First-principles data

tetragonal ZrZnSn2 [P4/mmm] by PBEsol => E_form -0.24 eV per atom
monoclinic InGa3As3Sb [Pm] by optPBE-vdW => E_form -0.23 eV per atom
monoclinic GaSbTa2O8 [P2] by r²SCAN => E_form -2.44 eV per atom
BaPtAl3 [I4mm] by HSE06 => E_form -0.67 eV per atom
trigonal ReSSe [P3m1] by r²SCAN (remark: doubtful: it includes the strain energy of another functional's geometry) => E_form -0.24 eV per atom
monoclinic Ir4Mg4AlB [C2/m] by r²SCAN => E_form -0.54 eV per atom
orthorhombic CsK4ClI4 [Immm] by HSE06 => E_form -1.76 eV per atom
monoclinic Cs2RbNbSe3Te [Cm] by MACE-MPA-0 (machine-learned potential) => E_form -1.06 eV per atom
trigonal InGa3NSb3 [P3m1] by PBEsol => E_form 0.19 eV per atom
rhombohedral BaIrGe2 [R-3m] by OFR2 => E_form -0.57 eV per atom
orthorhombic HfNb2AlC4 [Pmmm] by LAK => E_form -0.49 eV per atom
trigonal YTi2N3 [P-3m1] by r²SCAN => E_form -1.85 eV per atom
orthorhombic LaAgZnAl2 [Imm2] by PET-MAD-S 1.6 (machine-learned potential) => E_form -0.44 eV per atom
rhombohedral SnBi2S2Te2 [R3m] by vdW-DF-cx (remark: doubtful: it includes the strain energy of another functional's geometry) => E_form -0.37 eV per atom
Ti3Al3Si2C4 [P-3m1] by PBEsol => E_form -0.34 eV per atom
hexagonal TaMo2C [P63/mmc] by PBEsol => E_form -0.06 eV per atom